Simulation summary

compound & system & theory & remark & vibrational frequency in the harmonic approximation [cm-1] & anharmonic wavenumber estimated from a Morse potential [cm-1] & ν̃_harm with H replaced by ²H [cm-1] \\
\hline
OH-terminated α-cristobalite SiO$_2$(101) with 4.9 single Si-OH groups per nm² & band of the C-H stretch of CH3 bonded to N (the lower in wavenumber of 2 such; one mode per cell) at the reacting site after the step La-O-H* + Hf(NMe2)4 → La-O-Hf(NMe2)3* + HNMe2 (earlier: LaCp3 binds at O-H and loses Cp as CpH, then H2O replaces the grafted group's Cp with OH, releasing CpH (twice)), 1.6 nm² surface cell & r2SCAN+rVV10 & such values missed their lab check in r2SCAN+rVV10; other bonds also changed, which the equation doesn't show; the product may have lower forms & 2879 & 2739 & 2077 \\